| Crystal | System | Method | Remark | Result |
|---|---|---|---|---|
| Si$_3$N$_4$(10$\bar{1}$0) (β phase, clean surface + 2.3 adsorbed HCl per nm²) | 1.32 nm² slab cell | r2SCAN+rVV10 | a rebuilt layer, which a real surface needn't reach; from a provisional projection | average Si-N back-bond ICOHP before surface modification (bonds that stay intact, surface Si that receives 1 added Cl) -9.75 eV; mean ICOHP per intact Si–N back bond in the modified surface, surface Si carrying 1 added Cl -8.10 eV |
| O-adsorbed TiN(100) (θ = 16.8 O/nm², initially adsorbate-free surface) | 0.71 nm² slab cell | r2SCAN+rVV10 | a rebuilt layer, which a real surface needn't reach; from a provisional projection; the slab may be too thin | average Ti-N back-bond ICOHP before surface modification (bonds that stay intact, surface Ti that receives 1 added O) -3.11 eV; mean ICOHP per intact Ti–N back bond in the modified surface, surface Ti carrying 1 added O -3.23 eV |